When the reaction O-H* + HfCpCl3 → O-HfCl3* + CpH (HfCpCl3 = trichloro(cyclopentadienyl)hafnium) at a full inhibitor layer of acetylacetone (enol) (bound by Hacac + OH* → C5H7O2* + H2O; 3.3 per nm²) on amorphous HfO2 with 6.7 OH per nm² (1.19 nm² cell) is calculated with r2SCAN+rVV10 (remark: not checked against measurements; a surface atom is drawn up, over an unknown barrier; an unconfirmed saddle; one patch of a glass that a learned potential made), the transition-state energy relative to the separated reactants is 1.69 eV and the shift of the transition-state energy by the inhibitor, inhibited less uninhibited surface, each at its best site is 2.92 eV.
When the reaction [C4H11O3Si]H* + HfCl4 → [C4H11O3Si]HfCl3* + HCl at a full inhibitor layer of butyltrihydroxysilane (bound by Si(nBu)(OH)3 → SiC4H11O3* + ½ H2; 5.1 per nm²) on bare Ru(0001) surface (1.57 nm² cell) is calculated with r2SCAN+rVV10 (remark: not checked against measurements), the transition-state energy relative to the separated reactants is 0.93 eV, the activation energy from the adsorbed state is 1.30 eV, the energy of the adsorbed products relative to the separated reactants is 0.88 eV and the reaction energy from the separated reactants to the separated products is 0.83 eV.